DFT results

- C3 Na2 O7 (C2): r²SCAN density 2.27 g/cm³, energy above competing phases 55 meV/atom, cohesive energy 5.32 eV/atom
- Li2AuAs (lithium gold arsenide) (Cmcm): r²SCAN density 6.74 g/cm³, energy above competing phases -50 meV/atom, cohesive energy 3.00 eV/atom, states at Fermi level 0.02 per eV per atom
- PrThAsTe (P4/mmm): r2SCAN+rVV10 shear modulus 34.5 GPa, Young's modulus 91.1 GPa
- SrLaCoO4 (strontium lanthanum cobalt oxide) (I4mm): r²SCAN volume 13 Å³ per atom
- Hf5FeTe2 (I4/mcm), no spin: r2SCAN+rVV10 formation energy -0.4 eV per atom
- vanadium(III) fluoride (Fd-3m): a test of r2SCAN+U's magnetic order (no splitting calculated) mean altermagnetic splitting in HSE06 0.000 eV
- AgMgPt2O6 (silver magnesium platinum oxide) (Cmmm): r²SCAN net magnetic moment 0.0 μB per atom
- ordered Li4Sn0.5Si0.5 (R3m): r²SCAN calculated band gap 0.0 eV